Calculated properties

Task: estimate the PBEsol on HSE06 geometries result for Ta replacing Si (Ta_Si) in beta-silicon nitride (charge 0, spin 1/2, about Cs symmetry, nucleus: N with 2 Si at 1.69 to 1.71 Å and 1 Ta at 1.94 Å, 1.94 Å from the atom with the most spin, mean of 2 alike).
Answer: isotropic ¹⁴N hyperfine coupling a -0.57 MHz, axial ¹⁴N hyperfine coupling b (A∥ = a + 2b) 1.06 MHz, quadrupole coupling eQVzz/h of ¹⁴N 0.99 MHz and net spin on the atom (in its Voronoi cell) 0.042 electrons

Task: estimate the hybrid DFT (HSE06) result for Ga on N's site in wurtzite GaN (P63mc) (charge -1, spin 1/2, about Cs symmetry, nucleus: N with 4 Ga at 1.91 to 1.98 Å, 3.27 Å from the atom with the most spin).
Answer: isotropic ¹⁴N hyperfine coupling a 9.19 MHz, axial ¹⁴N hyperfine coupling b (A∥ = a + 2b) 1.46 MHz, quadrupole coupling eQVzz/h of ¹⁴N -0.79 MHz, field-gradient asymmetry η 0.81, net spin on the atom (in its Voronoi cell) 0.032 electrons and net s spin on the atom (in its PAW sphere) 0.003 electrons

Q: What does DD-PBE0 on HSE06 geometries give for As on N's site in wurtzite AlN (P63mc) (charge +2, spin 1, about Cs symmetry, nucleus: N with 4 Al at 1.86 to 1.92 Å, 3.01 Å from the atom with the most spin, mean of 2 alike)?
A: The isotropic ¹⁴N hyperfine coupling a is 5.59 MHz, the axial ¹⁴N hyperfine coupling b (A∥ = a + 2b) is 2.91 MHz, the quadrupole coupling eQVzz/h of ¹⁴N is -0.41 MHz and the net spin on the atom (in its Voronoi cell) is 0.108 electrons.